Calculated properties

bare Ru(0001), reaction TiBr4 → TiBr3* + Br*, 1.01 nm² cell, gas at 10 Pa
functional: transition-state theory on rev-vdW-DF2//r2SCAN+rVV10
remark: this method missed its lab check on sticking probabilities; a higher saddle may lie on the way; other bonds change too
log10(k_rev/s⁻¹) at 250 °C: 10.0

clean W(110) surface, reaction Hf(NEtMe)4 → C12H31HfN4* + H* (by C-H scission; Hf(NEtMe)4 = tetrakis(ethylmethylamido)hafnium) at a full inhibitor layer of butanal (bound by butanal → C4H7O* + ½ H2; 4.0 per nm²), less one molecule per cell,, 1.48 nm² supercell, gas pressure 10 Pa
functional: transition-state theory on r2SCAN+rVV10
remark: not checked against measurements; a product has no bond to the surface, and might desorb; with estimated vibrations
log10(k_rev/s⁻¹) at 250 °C: 7.7

bare TiN(100), reaction Ru(tmm)(CO)3 → Ru(tmm)(CO)2* + CO* (Ru(tmm)(CO)3 = tricarbonyl(trimethylenemethane)ruthenium) at a full inhibitor layer of benzenethiol (bound by PhSH → C6H5S* + ½ H2; 2.8 per nm²), less one molecule per cell,, 1.78 nm² cell, gas at 10 Pa
functional: transition-state theory on optB88-vdW//r2SCAN+rVV10
remark: not checked against measurements; a spectator ligand has slipped on or left its metal; an unconfirmed saddle; with estimated vibrations
log10(k_rev/s⁻¹) at 250 °C: -0.4